At the r²SCAN+U level, the potassium sodium neptunium bromide KNaNp$_2$Br$_8$ (P$\bar{1}$) shows a barycentre of the filled part of the Br 4p band referenced to the valence band edge E$_v$ of -2.38 eV.
According to r²SCAN+rVV10, the rubidium scandium uranium sulfide Rb$_2$ScU$_2$S$_6$ (C2/m) has a modulus of the U atomic spin moment with SO coupling of 2.08 μB and a total m$_s$ (with SOC) of 4.76 μB per formula unit.
At the r²SCAN+rVV10 level, C$_6$H$_4$N$_{10}$S$_2$Zn (C2/c) shows a conduction-band density-of-states effective mass of 3.1 m0, a 300 K effective density of conduction-band states N$_C$ of 1.4e+20 cm^-3, a spacing of the two lowest CBs of 0.00 eV, an effective mass of holes of 6.9 m0, a density-of-states mass m$_d$* for holes of 9.7 m0 and an effective valence band density of states (300 K) of 7.5e+20 cm^-3.
At the DFT-r2SCAN level, La2MgNi3Ga4 (P-4m2) shows an absolute value of the nuclear quadrupole coupling constant of magnesium of 1.63 MHz and a maximum magnesium nuclear quadrupole resonance (NQR) frequency of 0.490 MHz.
According to DFT-r2SCAN, Bi4V2O11 (Cm) has an energy separation ΔE to the next valence band of 0.34 eV.
According to DFT-r2SCAN, the Ca-Co-Ga compound CaCo$_2$Ga$_2$ (I4/mmm) has a number of electrons in occupied 3d states per Co atom of 7.9, a cobalt 3d band centre (filled states only, Fermi level at zero) of -1.63 eV, a number of electrons in occupied 4s states per Ga atom of 1.3, a gallium 4s band centre (filled states only, Fermi level at zero) of -6.55 eV, a number of electrons in occupied 4p states per Ga atom of 2.6 and a gallium 4p band centre (filled states only, Fermi level at zero) of -2.45 eV.
According to DFT-r2SCAN, the barium strontium rhodium oxide BaSr$_2$RhO$_6$ (P2$_1$/c) has an average partial charge on barium by Bader partitioning of 1.55 e, an average partial charge on strontium by Bader partitioning of 1.62 e, an average partial charge on rhodium by Bader partitioning of 2.02 e and an average partial charge on oxygen by Bader partitioning of -1.14 e.
At the DFT-r2SCAN level, the Fe-Ni-Rh compound FeNi$_6$Rh$_2$ (C2/m) shows a closest Ni–Ni contact distance of 2.47 Å, a distance between the nearest iron and rhodium atoms of 2.52 Å and a distance between the nearest nickel and rhodium atoms of 2.52 Å.